{"formula": "gas-phase reaction Ir(Me-amd)(CO) + CH4 → IrH(Me-amd)(CH3)(CO)", "case": "Me-amd: N,N'-dimethylacetamidinate", "xc": "transition-state theory with Eckart tunneling on PW6B95-D3(BJ)//ωB97X-D3(BJ)", "remark": "the same calculation in ωB97M-V missed its lab check on rates; in ωB97M-V at 300 °C it's limited by collisions, so only an upper bound; overstated, as the saddle lies below the reactants; may be far slower at low pressure", "log10 of the rate constant in cm³ molecule⁻¹ s⁻¹ (100 °C, high-pressure limit)": -9.2, "log10 of the rate constant in cm³ molecule⁻¹ s⁻¹ (200 °C, high-pressure limit)": -9.2, "log10 of the rate constant in cm³ molecule⁻¹ s⁻¹ (300 °C, high-pressure limit)": -9.2, "log10 of the rate constant in cm³ molecule⁻¹ s⁻¹ (400 °C, high-pressure limit)": -9.4}